Computed values

2H-MoSe2 (P63/mmc) with Re on 4.17% of the Mo sites (6.7×10²⁰ cm⁻³), bulk layered crystal, periodic array of neutral dopants, at the undoped r2SCAN+rVV10 lattice, no spin-orbit coupling; TASK on r2SCAN+rVV10 geometries (remark: not checked against measurements); calculated band gap of the undoped host 1.223 eV
2H-MoTe$_2$:Br (P63/mmc, 6.25% Te-site substitution, [Br] = 1.6×10²¹ cm⁻³), no SOC, bulk layered, periodic neutral dopants at the undoped r2SCAN+rVV10 lattice constants, m site; TASK on r2SCAN+rVV10 geometries (remark: not checked against measurements); calculated band gap of the undoped host 1.085 eV
InAs (F-43m) with P on 1.56% of the As sites (2.8×10²⁰ cm⁻³), periodic array of neutral dopants, at the undoped r2SCAN+rVV10 lattice, no spin-orbit coupling; r²SCAN (remark: not checked against measurements); calculated band gap of the undoped host 0.128 eV; calculated gap between the doped cell's filled and empty bands (at the sampled k-points) 0.133 eV
AlSb (F-43m) at 6.25% Cd occupancy of the Al site (1.1×10²¹ Cd atoms per cm³), periodic impurity array (q = 0), undoped r2SCAN+rVV10 latt. params., w/o SOC; r²SCAN (remark: not checked against measurements); calculated band gap of the undoped host 1.469 eV